| formula | case | theory | remark | C 1s binding energy (referenced to the vacuum level of the adsorbate-free surface, calibrated to one measured line) [eV] |
|---|---|---|---|---|
| α-cristobalite SiO$_2$ (101) with silanol number α$_{OH}$ = 4.9 nm⁻² (single silanols) | C atom (in C4H11HfO3; bonded to 3 H and C; one of 2 alike) of the adsorbed product of the step O-Hf(OEt)3* + H2O → O-Hf(OH)(OEt)2* + EtOH (earlier: Hf(OEt)4 monomer binds at O-H and loses OEt as EtOH), coverage 0.61 per nm² | HSE06 ΔSCF on r2SCAN+rVV10 geometries | its lab check passed, but had no case like this; the product may have lower forms | 290.26 |